First-principles data

KCuH₄ (space group I4/mcm); r2SCAN; net magnetic moment 0.00 μB/atom
BeVO₂ (space group P3m1); r2SCAN+U; net magnetic moment 0.00 μB/atom
K₂MnF₅ (space group C2/m); r2SCAN+U; net magnetic moment 0.00 μB/atom
K2Mn3Br2Cl6 (space group R-3m); r2SCAN+U+rVV10 (remark: the magnetic order is undecided); net magnetic moment 0.00 μB/atom